Relaxed structures from a DFT study of CHCHNH2 adsorbed on Co/Si-terminated CoSi2(110)

They can include metastable forms and reference structures, such as a clean host or a free molecule. Learned potentials proposed many of the starting structures, and made any amorphous part.

A slab (C2Co30H4NSi60), relaxed in rev-vdW-DF2 with the first 54 atoms held:
97
Lattice="11.3475 0 0 -3.7825 10.6985 0 0 0 25" pbc="T T F"
Co 0 0 6
Si 6.935 0.446 6
Si 9.456 1.337 6
Co 5.043 1.783 6
Si 0.63 2.229 6
Si 3.152 3.12 6
Co -1.261 3.566 6
Si 5.674 4.012 6
Si 8.195 4.904 6
Co 3.783 5.349 6
Si -0.63 5.795 6
Si 1.891 6.687 6
Co -2.522 7.132 6
Si 4.413 7.578 6
Si 6.935 8.47 6
Co 2.522 8.915 6
Si -1.891 9.361 6
Si 0.63 10.253 6
Si 1.261 0.446 7.891
Co 8.195 0.892 7.891
Si 3.783 1.337 7.891
Si 6.304 2.229 7.891
Co 1.891 2.675 7.891
Si 8.826 3.12 7.891
Si 0 4.012 7.891
Co 6.935 4.458 7.891
Si 2.522 4.904 7.891
Si 5.043 5.795 7.891
Co 0.63 6.241 7.891
Si 7.565 6.687 7.891
Si -1.261 7.578 7.891
Co 5.674 8.024 7.891
Si 1.261 8.47 7.891
Si 3.782 9.361 7.891
Co -0.63 9.807 7.891
Si 6.304 10.253 7.891
Co 0 0 9.783
Si 6.935 0.446 9.783
Si 9.456 1.337 9.783
Co 5.043 1.783 9.783
Si 0.63 2.229 9.783
Si 3.152 3.12 9.783
Co -1.261 3.566 9.783
Si 5.674 4.012 9.783
Si 8.195 4.904 9.783
Co 3.783 5.349 9.783
Si -0.63 5.795 9.783
Si 1.891 6.687 9.783
Co -2.522 7.132 9.783
Si 4.413 7.578 9.783
Si 6.935 8.47 9.783
Co 2.522 8.915 9.783
Si -1.891 9.361 9.783
Si 0.63 10.253 9.783
Co 1.861 2.669 11.598
Co 6.958 4.472 11.594
Co 0.638 6.222 11.641
Co 5.695 7.998 11.631
Si 1.259 8.425 11.639
Si 3.832 9.334 11.624
Si 1.237 0.459 11.697
Si 3.784 1.414 11.736
Si 6.28 2.265 11.703
Si 8.834 3.144 11.7
Si -0.015 4.002 11.702
Si 2.539 4.884 11.692
Si 5.042 5.777 11.68
Si 7.601 6.684 11.708
Si -1.25 7.57 11.68
Co -0.601 9.839 11.747
Si 6.302 10.242 11.687
Co 8.153 0.895 11.759
Co 2.564 8.893 13.44
Si -2.001 9.308 13.441
Si 9.537 1.381 13.476
Si -0.586 5.825 13.532
Si 1.958 6.664 13.532
Si 4.408 7.508 13.527
Si 6.908 8.451 13.534
Si 0.769 10.309 13.455
Si 6.889 0.427 13.62
Si 0.66 2.248 13.594
Si 2.946 3.1 13.589
Co -1.25 3.592 13.574
Si 5.845 4.184 13.562
Si 8.169 4.881 13.579
Co 3.824 5.245 13.575
Co -2.496 7.112 13.575
Co 7.548 10.692 13.573
Co 4.964 2.059 13.651
C 6.291 1.43 15.079
N 4.207 0.011 15.352
H 3.199 0.178 15.491
C 4.944 1.301 15.523
H 6.91 2.182 15.578
H 0.724 9.963 16.003
H 4.587 1.876 16.381

A slab (C2Co30H4NSi60), relaxed in rev-vdW-DF2 with the first 54 atoms held:
97
Lattice="11.3475 0 0 -3.7825 10.6985 0 0 0 25" pbc="T T F"
Co 0 0 6
Si 6.935 0.446 6
Si 9.456 1.337 6
Co 5.043 1.783 6
Si 0.63 2.229 6
Si 3.152 3.12 6
Co -1.261 3.566 6
Si 5.674 4.012 6
Si 8.195 4.904 6
Co 3.783 5.349 6
Si -0.63 5.795 6
Si 1.891 6.687 6
Co -2.522 7.132 6
Si 4.413 7.578 6
Si 6.935 8.47 6
Co 2.522 8.915 6
Si -1.891 9.361 6
Si 0.63 10.253 6
Si 1.261 0.446 7.891
Co 8.195 0.892 7.891
Si 3.783 1.337 7.891
Si 6.304 2.229 7.891
Co 1.891 2.675 7.891
Si 8.826 3.12 7.891
Si 0 4.012 7.891
Co 6.935 4.458 7.891
Si 2.522 4.904 7.891
Si 5.043 5.795 7.891
Co 0.63 6.241 7.891
Si 7.565 6.687 7.891
Si -1.261 7.578 7.891
Co 5.674 8.024 7.891
Si 1.261 8.47 7.891
Si 3.782 9.361 7.891
Co -0.63 9.807 7.891
Si 6.304 10.253 7.891
Co 0 0 9.783
Si 6.935 0.446 9.783
Si 9.456 1.337 9.783
Co 5.043 1.783 9.783
Si 0.63 2.229 9.783
Si 3.152 3.12 9.783
Co -1.261 3.566 9.783
Si 5.674 4.012 9.783
Si 8.195 4.904 9.783
Co 3.783 5.349 9.783
Si -0.63 5.795 9.783
Si 1.891 6.687 9.783
Co -2.522 7.132 9.783
Si 4.413 7.578 9.783
Si 6.935 8.47 9.783
Co 2.522 8.915 9.783
Si -1.891 9.361 9.783
Si 0.63 10.253 9.783
Co 8.197 0.877 11.621
Co 1.901 2.676 11.612
Co 0.64 6.236 11.623
Co -0.667 9.822 11.623
Si 1.213 0.464 11.743
Si 3.791 1.338 11.699
Si 6.292 2.204 11.704
Si 8.844 3.12 11.687
Si -0.001 3.999 11.696
Co 6.933 4.437 11.661
Si 2.532 4.898 11.693
Si 5.04 5.788 11.685
Si 7.578 6.655 11.665
Si -1.248 7.584 11.665
Si 1.24 8.483 11.683
Si 3.757 9.367 11.698
Si 6.333 10.272 11.724
Co 5.701 8.041 11.751
Si 4.29 7.538 13.45
Si 9.354 1.385 13.512
Si 5.643 3.996 13.508
Si 8.251 4.922 13.517
Si -0.615 5.782 13.528
Co -2.487 7.142 13.505
Si -1.889 9.397 13.549
Si 6.957 0.461 13.553
Co 5.035 1.756 13.573
Si 0.731 2.282 13.561
Si 3.118 3.082 13.561
Co -1.237 3.539 13.578
Co 3.765 5.327 13.564
Si 1.847 6.677 13.55
Si 6.999 8.439 13.605
Co 2.466 8.931 13.558
Si 0.537 10.232 13.564
Co -0.044 0.133 13.694
C 6.5 9.559 15.013
H 5.436 9.778 15.176
H -2.934 9.63 16.044
C 7.412 10.056 15.951
H 10.009 0.776 16.841
N 10.855 0.221 16.949
H 0.251 0.668 17.476

A slab (C2Co30H4NSi60), relaxed in rev-vdW-DF2 with the first 54 atoms held:
97
Lattice="11.3475 0 0 -3.7825 10.6985 0 0 0 25" pbc="T T F"
Co 0 0 6
Si 6.935 0.446 6
Si 9.456 1.337 6
Co 5.043 1.783 6
Si 0.63 2.229 6
Si 3.152 3.12 6
Co -1.261 3.566 6
Si 5.674 4.012 6
Si 8.195 4.904 6
Co 3.783 5.349 6
Si -0.63 5.795 6
Si 1.891 6.687 6
Co -2.522 7.132 6
Si 4.413 7.578 6
Si 6.935 8.47 6
Co 2.522 8.915 6
Si -1.891 9.361 6
Si 0.63 10.253 6
Si 1.261 0.446 7.891
Co 8.195 0.892 7.891
Si 3.783 1.337 7.891
Si 6.304 2.229 7.891
Co 1.891 2.675 7.891
Si 8.826 3.12 7.891
Si 0 4.012 7.891
Co 6.935 4.458 7.891
Si 2.522 4.904 7.891
Si 5.043 5.795 7.891
Co 0.63 6.241 7.891
Si 7.565 6.687 7.891
Si -1.261 7.578 7.891
Co 5.674 8.024 7.891
Si 1.261 8.47 7.891
Si 3.782 9.361 7.891
Co -0.63 9.807 7.891
Si 6.304 10.253 7.891
Co 0 0 9.783
Si 6.935 0.446 9.783
Si 9.456 1.337 9.783
Co 5.043 1.783 9.783
Si 0.63 2.229 9.783
Si 3.152 3.12 9.783
Co -1.261 3.566 9.783
Si 5.674 4.012 9.783
Si 8.195 4.904 9.783
Co 3.783 5.349 9.783
Si -0.63 5.795 9.783
Si 1.891 6.687 9.783
Co -2.522 7.132 9.783
Si 4.413 7.578 9.783
Si 6.935 8.47 9.783
Co 2.522 8.915 9.783
Si -1.891 9.361 9.783
Si 0.63 10.253 9.783
Co 1.881 2.675 11.61
Co 6.943 4.452 11.625
Co 0.628 6.236 11.623
Co -0.613 9.837 11.627
Si 1.259 0.447 11.69
Co 8.159 0.886 11.747
Si 3.804 1.38 11.741
Si 6.267 2.231 11.724
Si 8.835 3.136 11.696
Si -0.007 4.008 11.694
Si 2.531 4.9 11.697
Si 5.03 5.785 11.686
Si 7.597 6.679 11.704
Si -1.258 7.598 11.687
Co 5.687 8.007 11.665
Si 1.248 8.464 11.663
Si 3.791 9.33 11.663
Si 6.31 10.248 11.68
Si 9.571 1.366 13.452
Si 5.718 4.119 13.509
Si -0.587 5.817 13.534
Si 1.883 6.666 13.538
Si 4.349 7.562 13.511
Si 6.98 8.485 13.493
Co 2.485 8.905 13.505
Si 0.609 10.283 13.542
Si 6.906 0.383 13.604
Si 0.676 2.258 13.57
Si 3.045 3.1 13.557
Co -1.246 3.589 13.566
Si 8.182 4.908 13.555
Co 3.782 5.318 13.579
Co -2.487 7.142 13.567
Si -1.822 9.376 13.561
Co -3.751 10.696 13.556
Co 4.992 1.915 13.693
C 6.586 1.568 15.011
H 7.273 2.409 15.173
H 5.06 0.415 16.044
C 5.567 1.378 15.951
H 5.599 3.224 16.846
N 5.292 2.26 16.953
H 4.434 2.14 17.48

A slab (C2Co30H4NSi60), relaxed in rev-vdW-DF2 with the first 54 atoms held:
97
Lattice="11.3475 0 0 -3.7825 10.6985 0 0 0 25" pbc="T T F"
Co 0 0 6
Si 6.935 0.446 6
Si 9.456 1.337 6
Co 5.043 1.783 6
Si 0.63 2.229 6
Si 3.152 3.12 6
Co -1.261 3.566 6
Si 5.674 4.012 6
Si 8.195 4.904 6
Co 3.783 5.349 6
Si -0.63 5.795 6
Si 1.891 6.687 6
Co -2.522 7.132 6
Si 4.413 7.578 6
Si 6.935 8.47 6
Co 2.522 8.915 6
Si -1.891 9.361 6
Si 0.63 10.253 6
Si 1.261 0.446 7.891
Co 8.195 0.892 7.891
Si 3.783 1.337 7.891
Si 6.304 2.229 7.891
Co 1.891 2.675 7.891
Si 8.826 3.12 7.891
Si 0 4.012 7.891
Co 6.935 4.458 7.891
Si 2.522 4.904 7.891
Si 5.043 5.795 7.891
Co 0.63 6.241 7.891
Si 7.565 6.687 7.891
Si -1.261 7.578 7.891
Co 5.674 8.024 7.891
Si 1.261 8.47 7.891
Si 3.782 9.361 7.891
Co -0.63 9.807 7.891
Si 6.304 10.253 7.891
Co 0 0 9.783
Si 6.935 0.446 9.783
Si 9.456 1.337 9.783
Co 5.043 1.783 9.783
Si 0.63 2.229 9.783
Si 3.152 3.12 9.783
Co -1.261 3.566 9.783
Si 5.674 4.012 9.783
Si 8.195 4.904 9.783
Co 3.783 5.349 9.783
Si -0.63 5.795 9.783
Si 1.891 6.687 9.783
Co -2.522 7.132 9.783
Si 4.413 7.578 9.783
Si 6.935 8.47 9.783
Co 2.522 8.915 9.783
Si -1.891 9.361 9.783
Si 0.63 10.253 9.783
Co 8.187 0.905 11.63
Co 1.881 2.692 11.642
Co 6.92 4.459 11.611
Co 0.627 6.25 11.604
Co 5.702 8.006 11.618
Si 1.252 0.46 11.702
Si 3.77 1.348 11.68
Si 6.288 2.236 11.691
Si 8.823 3.143 11.692
Si -0.022 4.023 11.697
Si 2.527 4.924 11.703
Si 5.029 5.792 11.704
Si 7.609 6.675 11.748
Si 1.286 8.451 11.69
Si 3.803 9.352 11.681
Co -0.648 9.787 11.738
Si 6.285 10.246 11.659
Si -1.293 7.542 11.762
Si 0.774 10.279 13.42
Co 11.265 0.017 13.501
Si 9.425 1.397 13.541
Si 0.577 2.247 13.527
Si 3.144 3.122 13.528
Si -0.493 5.803 13.545
Si 6.911 8.455 13.548
Si 6.967 0.458 13.554
Co 5.041 1.798 13.552
Co 10.044 3.638 13.576
Si 5.688 4.039 13.565
Si 8.053 4.818 13.58
Co 3.777 5.372 13.573
Si 1.847 6.673 13.569
Si 4.505 7.588 13.565
Co 2.584 8.892 13.552
Si -1.981 9.325 13.569
Co 8.835 7.016 13.697
C -1.541 9.511 15.399
N -2.298 7.226 15.737
H -1.188 10.46 15.815
H -1.687 6.466 16.064
H 8.125 7.033 16.148
C -1.799 8.503 16.239
H -1.677 8.569 17.325

A slab (C2Co30H4NSi60), relaxed in rev-vdW-DF2 with the first 54 atoms held:
97
Lattice="11.3475 0 0 -3.7825 10.6985 0 0 0 25" pbc="T T F"
Co 0 0 6
Si 6.935 0.446 6
Si 9.456 1.337 6
Co 5.043 1.783 6
Si 0.63 2.229 6
Si 3.152 3.12 6
Co -1.261 3.566 6
Si 5.674 4.012 6
Si 8.195 4.904 6
Co 3.783 5.349 6
Si -0.63 5.795 6
Si 1.891 6.687 6
Co -2.522 7.132 6
Si 4.413 7.578 6
Si 6.935 8.47 6
Co 2.522 8.915 6
Si -1.891 9.361 6
Si 0.63 10.253 6
Si 1.261 0.446 7.891
Co 8.195 0.892 7.891
Si 3.783 1.337 7.891
Si 6.304 2.229 7.891
Co 1.891 2.675 7.891
Si 8.826 3.12 7.891
Si 0 4.012 7.891
Co 6.935 4.458 7.891
Si 2.522 4.904 7.891
Si 5.043 5.795 7.891
Co 0.63 6.241 7.891
Si 7.565 6.687 7.891
Si -1.261 7.578 7.891
Co 5.674 8.024 7.891
Si 1.261 8.47 7.891
Si 3.782 9.361 7.891
Co -0.63 9.807 7.891
Si 6.304 10.253 7.891
Co 0 0 9.783
Si 6.935 0.446 9.783
Si 9.456 1.337 9.783
Co 5.043 1.783 9.783
Si 0.63 2.229 9.783
Si 3.152 3.12 9.783
Co -1.261 3.566 9.783
Si 5.674 4.012 9.783
Si 8.195 4.904 9.783
Co 3.783 5.349 9.783
Si -0.63 5.795 9.783
Si 1.891 6.687 9.783
Co -2.522 7.132 9.783
Si 4.413 7.578 9.783
Si 6.935 8.47 9.783
Co 2.522 8.915 9.783
Si -1.891 9.361 9.783
Si 0.63 10.253 9.783
Co 6.92 4.46 11.648
Co 0.629 6.244 11.618
Co 5.675 8.03 11.648
Co -0.627 9.794 11.615
Si 1.272 0.441 11.698
Co 8.205 0.891 11.661
Si 3.78 1.322 11.695
Si 6.299 2.232 11.684
Co 1.89 2.674 11.672
Si 8.818 3.121 11.677
Si -0.005 4.017 11.713
Si 2.52 4.909 11.704
Si 5.041 5.8 11.674
Si 7.575 6.689 11.692
Si -1.269 7.569 11.701
Si 1.27 8.471 11.702
Si 3.771 9.36 11.693
Si 6.313 10.258 11.684
Si 6.924 0.432 13.514
Co 5.061 1.768 13.54
Si 3.171 3.13 13.541
Co 10.027 3.587 13.535
Si 8.163 4.912 13.532
Co 3.812 5.396 13.53
Si -0.593 5.812 13.544
Si 1.854 6.673 13.545
Si 4.406 7.606 13.526
Si 6.954 8.461 13.521
Si -1.859 9.363 13.531
Si 0.59 10.238 13.54
Co 7.566 10.675 13.541
Si 9.495 1.347 13.556
Si 0.618 2.228 13.564
Si 5.651 4.007 13.567
Co 8.826 7.121 13.573
Co 2.517 8.917 13.576
C 1.772 2.926 15.016
H 1.47 3.961 15.229
H 2.349 0.338 15.451
C 2.101 2.238 16.2
N 2.396 0.949 16.279
H 2.151 2.783 17.148
H 2.659 0.521 17.16
